r²SCAN gives a substitutional Ni impurity at the Cr site in WCr₂ (space group Fd3̄m, #227) (1 in 16) a substitution energy of -0.39 eV. TM predicts that Y₂Ni₆AlTl₃ (space group C2/m, #12) (remark: doubtful: it includes the strain energy of another functional's geometry) has a mixing energy relative to YNi₃Al₂ and YNi₃Tl₂ in the Cmmm structure of 9.055 meV per atom.